Simulation summary

crystal, case, functional, remark, result
interstitial H in amorphous In2O3 (in cells of 150 atoms), 150-atom sample no. 2, HSE, "a learned potential made the glass; the activation energy is too high, to judge by measurements on In-Ga-Zn oxides", "migration energy for long-range transport measured from the global-minimum site, charge state +1 1.43 eV"
the reaction dmap* → CH3N(CH3)CH2C(CH3)O* + H* on Al-terminated Ni2Al3(10-11), dmap: 1-dimethylamino-2-propoxide, RPBE//rev-vdW-DF2, "the barrier may be too low, as DFT didn't follow the whole path", "E_TS − E_IS, with the adsorbed reactant as initial state 1.60 eV"